## CaTiIr2Ge (I-4m2), (100) surface, 6.0 Å film
DFT-LDA results
calculated band gap: 0.00 eV

## NbRu6Al5 (Immm), (001) slab, 12.7-Å-thick slab
HSE06 hybrid DFT results
calculated band gap: 0.00 eV

## Hg4Sr3ZnO8 (R-3m)
r2SCAN+D3(BJ) results
calculated band gap: 2.34 eV

## NbNi2Sn (Fm-3m)
HSE06 hybrid DFT results
calculated band gap: 0.00 eV
experiment: band gap = 0 eV (Heusler, a metal, no gap)

## ordered InTe0.5S0.5 (Pmn21), (110) slab, 6.3-Å-thick slab
HSE06 hybrid DFT results
remark: doubtful
calculated band gap: 2.03 eV

## Mg8Rh2Au (C2/m), (001) slab, 18.5-Å-thick slab
DFT-LDA results
calculated band gap: 0.00 eV

## YZrCoNiAl (Pmm2)
r2SCAN meta-GGA results
calculated band gap: 0.00 eV

## TaPd2, (001) film, ca. 12 Å thick, outermost palladium exchanged for silver
HSE06 hybrid DFT results
calculated band gap: 0.00 eV